## amorphous SiO<sub>2</sub> surface with an OH density of 4.1 nm⁻², reaction MoF6 → MoF5* + F* at a full inhibitor layer of bis(dimethylamino)dimethylsilane (bound by SiMe2(NMe2)2 + H* → SiC4H12N* + C2H7N; 2.1 per nm²), less one molecule per cell,, lateral cell area: 1.45 nm²
r2SCAN+rVV10 results
remark: one patch of a glass that a learned potential made; the reference layer relaxed to a lower form; the slab has a lower form
Bader charge of the reacting Si atom at the transition state: 3.34 e
Bader charge of the reacting O atom at the transition state: -1.12 e
Bader charge of the reacting Mo atom at the transition state: 3.10 e
Bader charge of the reacting F atom at the transition state: -0.83 e